Computed values

amorphous In-Ga-Zn oxide (In:Ga:Zn = 1:1:2), metal with a share of the trapped electrons at interstitial H (charge -1; with two electrons trapped on metals) by DFT-r2SCAN (remark: such values missed their lab check; a learned potential made the glass; some sites may ionize in a larger cell; some sites aren't minima in HSE06; most sites include a lasting rearrangement of the glass; most sites are probably less stable than at charge +1) → magnitude of the ⁷¹Ga quadrupole coupling constant C_Q, averaged over 8 sites where the metal is Ga 21.2 MHz, minimum magnitude of C_Q(⁷¹Ga) over 8 such Ga sites 8.1 MHz, maximum absolute ⁷¹Ga quadrupolar coupling constant C_Q among 8 sites where that atom is Ga 30.7 MHz, standard deviation (1σ) of the magnitude of the ⁷¹Ga quadrupolar coupling constant C_Q over 8 sites where that atom is Ga 6.3 MHz
non-crystalline In-Ga oxide of metal composition In:Ga = 2:1, metal atom (of those within 4 Å) whose 1s level changes most at interstitial H (charge +1) by DFT-r2SCAN (remark: such values missed their lab check; a learned potential made the glass; some sites include a lasting rearrangement of the glass) → average absolute ⁷¹Ga C_Q of the 3 Ga sites with 6 O bonds 24.1 MHz
a-InGaZnO (In:Ga:Zn = 5:1:3), metal with a share of the trapped electrons at an O vacancy (charge 0) by LAK on r2SCAN geometries (remark: such values missed their lab check; a learned potential made the glass) → magnitude of the ⁷¹Ga quadrupole coupling constant C_Q, averaged over 5 sites where the metal is Ga 18.0 MHz, minimum magnitude of C_Q(⁷¹Ga) over 5 such Ga sites 14.0 MHz, maximum absolute ⁷¹Ga quadrupolar coupling constant C_Q among 5 sites where that atom is Ga 27.7 MHz, standard deviation (1σ) of the magnitude of the ⁷¹Ga quadrupolar coupling constant C_Q over 5 sites where that atom is Ga 5.6 MHz
a-InGaZnO (In:Ga:Zn = 1:3:6), nearest metal to an H on metal at interstitial H (charge -1) by DFT-r2SCAN (remark: such values missed their lab check; a learned potential made the glass; some sites include a lasting rearrangement of the glass; most sites probably have a lower form) → magnitude of the ⁷¹Ga quadrupole coupling constant C_Q, averaged over 8 sites where the metal is Ga 19.1 MHz, minimum magnitude of C_Q(⁷¹Ga) over 8 such Ga sites 13.1 MHz, maximum absolute ⁷¹Ga quadrupolar coupling constant C_Q among 8 sites where that atom is Ga 23.5 MHz, standard deviation (1σ) of the magnitude of the ⁷¹Ga quadrupolar coupling constant C_Q over 8 sites where that atom is Ga 4.2 MHz
amorphous InGaZnO$_4$, nearest metal to an H on metal at interstitial H (charge -1) by HSE06 on r2SCAN geometries (remark: such values missed their lab check; a learned potential made the glass; some sites aren't minima in HSE06; some sites include a lasting rearrangement of the glass; most sites probably have a lower form) → magnitude of the ⁷¹Ga quadrupole coupling constant C_Q, averaged over 18 sites where the metal is Ga 19.9 MHz, minimum magnitude of C_Q(⁷¹Ga) over 18 such Ga sites 6.7 MHz, maximum absolute ⁷¹Ga quadrupolar coupling constant C_Q among 18 sites where that atom is Ga 37.7 MHz, standard deviation (1σ) of the magnitude of the ⁷¹Ga quadrupolar coupling constant C_Q over 18 sites where that atom is Ga 9.3 MHz, average absolute ⁷¹Ga C_Q of the 8 Ga sites with 4 O bonds and 1 H bonds 22.4 MHz
non-crystalline Ga-Zn oxide of metal composition Ga:Zn = 2:1, metal atom (of those within 4 Å) whose 1s level changes most at an O vacancy (charge +2) by HSE06 on r2SCAN geometries (remark: such values missed their lab check; a learned potential made the glass; some sites include a lasting rearrangement of the glass) → magnitude of the ⁷¹Ga quadrupole coupling constant C_Q, averaged over 22 sites where the metal is Ga 28.0 MHz, minimum magnitude of C_Q(⁷¹Ga) over 22 such Ga sites 13.9 MHz, maximum absolute ⁷¹Ga quadrupolar coupling constant C_Q among 22 sites where that atom is Ga 59.5 MHz, standard deviation (1σ) of the magnitude of the ⁷¹Ga quadrupolar coupling constant C_Q over 22 sites where that atom is Ga 11.1 MHz
a-InGaZnO (In:Ga:Zn = 3:1:1), metal with a share of the trapped electrons at an O vacancy holding one H (charge -1; with two electrons trapped on metals) by LAK on r2SCAN geometries (remark: such values missed their lab check; a learned potential made the glass; most sites may ionize in a larger cell; some sites aren't minima in HSE06; some sites include a lasting rearrangement of the glass; most sites are probably less stable than at charge +1) → magnitude of the ⁷¹Ga quadrupole coupling constant C_Q, averaged over 14 sites where the metal is Ga 19.7 MHz, minimum magnitude of C_Q(⁷¹Ga) over 14 such Ga sites 9.6 MHz, maximum absolute ⁷¹Ga quadrupolar coupling constant C_Q among 14 sites where that atom is Ga 36.3 MHz, standard deviation (1σ) of the magnitude of the ⁷¹Ga quadrupolar coupling constant C_Q over 14 sites where that atom is Ga 7.2 MHz
amorphous In-Ga oxide (In:Ga = 1:1), metal atom (of those within 4 Å) whose 1s level changes most at an O vacancy (charge +2) by HSE06 on r2SCAN geometries (remark: such values missed their lab check; a learned potential made the glass; some sites include a lasting rearrangement of the glass) → magnitude of the ⁷¹Ga quadrupole coupling constant C_Q, averaged over 11 sites where the metal is Ga 22.3 MHz, minimum magnitude of C_Q(⁷¹Ga) over 11 such Ga sites 8.0 MHz, maximum absolute ⁷¹Ga quadrupolar coupling constant C_Q among 11 sites where that atom is Ga 37.2 MHz, standard deviation (1σ) of the magnitude of the ⁷¹Ga quadrupolar coupling constant C_Q over 11 sites where that atom is Ga 9.8 MHz, average absolute ⁷¹Ga C_Q of the 5 Ga sites with 4 O bonds 27.3 MHz, average absolute ⁷¹Ga C_Q of the 6 Ga sites with 5 O bonds 18.2 MHz